Computed values

wurtzite BeTe (space group P63mc) by r2SCAN => lowest optical phonon at the zone centre (negative if imaginary) 69.94 cm⁻¹, mean lattice thermal conductivity at 300 K 61.87 W/(m K), lattice thermal conductivity across the c axis at 300 K 62.38 W/(m K), lattice thermal conductivity along the c axis at 300 K 60.84 W/(m K), mean lattice thermal conductivity at 300 K with a single isotope of each element 122.6 W/(m K)
Sr4Po3S (space group Pm-3m) by r2SCAN => electron effective mass 0.36 m_e